{"formula": "Ca4S3", "sg": "R-3m", "case": "(0001) surface", "xc": "r2SCAN+rVV10", "specific surface energy [J/m2]": 0.8}